Calculated properties

ZnIn₂Te₂Se₂ [C2], T = 300 K / r²SCAN+rVV10 / median free path (heat carriers): 66 nm / median speed (heat carriers): 1.6 km/s / median lifetime (heat carriers): 36 ps
Sr₂Hf₃S₈ [C2/m] / r²SCAN and r²SCAN+rVV10 / highest polar longitudinal frequency: 363 cm-1
ZnNbO₃F [C2/m], T = 600 K / r²SCAN / frequency below which heat is carried in 100 nm grains (50%): 79 cm-1 / frequency below which heat is carried in 100 nm grains (90%): 569 cm-1
Nb2AuSn [I4/mmm] / r²SCAN / highest phonon energy: 29 meV
MgGaRhO₄ [Imma] / r²SCAN (remark: without LO-TO splitting) / highest zone-center phonon frequency: 704 cm-1
Cu₂HgSiSe₂S₂ [Fmm2] / r²SCAN + SOC (remark: The undoped crystal's own electrons and holes change the coefficient by 10 μV/K or more up to 10¹⁸ per cm³ at 600 K and up to 10¹⁹ at 900 K, and the second set's often at heavier doping and lower temperature too. Those values, of which some even have their sign reversed, hang on the gap, and on giving electrons and holes the same relaxation time. r2SCAN usually makes a gap too narrow. HSE06 gives these bands a gap of 1.30 eV) / undoped Seebeck coefficient with scattering by density of states (300 K): -890 μV/K / undoped Seebeck coefficient with scattering by density of states (600 K): -420 μV/K / undoped Seebeck coefficient with scattering by density of states (900 K): -261 μV/K
Sr2TbRuO6 [P21/c] / r²SCAN (remark: 4f levels left out) / energy above hull: 0.0 meV/atom / density: 6.40 g/cm³ / net moment without 4f moments: 0.00 μB per formula unit
Ba3Fe2TeO9 [P63mc], at 300 K / r²SCAN+U / lattice thermal conductivity: 2.6 W/(m K) / isotopically pure lattice thermal conductivity: 2.6 W/(m K) / lattice thermal conductivity in 100 nm grains: 2.1 W/(m K) / lattice thermal diffusivity: 1.1 mm²/s / isochoric heat capacity: 2.44 MJ/(m³ K) / heat capacity weighted anharmonic linewidth percent of frequency: 2.4
NaBaPdH₃ [P6₃/mmc] / r²SCAN + SOC / undoped carriers of each sign (900 K): 3.8e+15 per cm³
SrMg5Sb4 [P-3m1] / r²SCAN and r²SCAN+rVV10 / static dielectric constant: 20
BaAg2SiS4 [I222] / r²SCAN / vibrational free energy (50 K): 35 meV/atom / vibrational free energy (100 K): 29 meV/atom / vibrational free energy (200 K): 7 meV/atom / vibrational free energy (298 K): -26 meV/atom / vibrational free energy (600 K): -168 meV/atom / vibrational free energy (1000 K): -414 meV/atom
Ba₂Cu(OH)₆ [P2₁/c] / r²SCAN and HSE06 / highest polar longitudinal frequency: 3714 cm-1
Cu2WSe4 [P-42m], electrons / r²SCAN + SOC (remark: The undoped crystal's own electrons and holes change the coefficient by 10 μV/K or more up to 10¹⁸ per cm³ at 900 K, and the second set's often at heavier doping and lower temperature too. Those values hang on the gap, and on giving electrons and holes the same relaxation time. r2SCAN usually makes a gap too narrow. HSE06 gives these bands a gap of 1.59 eV) / highest power factor over relaxation time (300 K): 8.3 ×10¹⁰ W/(m K² s) / highest power factor over relaxation time (600 K): 21 ×10¹⁰ W/(m K² s) / highest power factor over relaxation time (900 K): 32 ×10¹⁰ W/(m K² s)
Ag₂HgSiSe₂S₂ [C2] / HSE06 + SOC / undoped Seebeck coefficient with scattering by density of states (900 K): -689 μV/K
Ir₂S₃ [Pbcn] / HSE / electronic permittivity: 13.6 / refractive index: 3.69 / birefringence: 0.176 / reflectance below the gap: 0.329 / electronic polarisability: 15.2 Å³ per formula unit
CdCN₃H₆I₃ [Cc], n-type carriers / r²SCAN + SOC / highest power factor over relaxation time (300 K): 5.2 ×10¹⁰ W/(m K² s) / highest power factor over relaxation time (600 K): 14 ×10¹⁰ W/(m K² s) / highest power factor over relaxation time (900 K): 22 ×10¹⁰ W/(m K² s)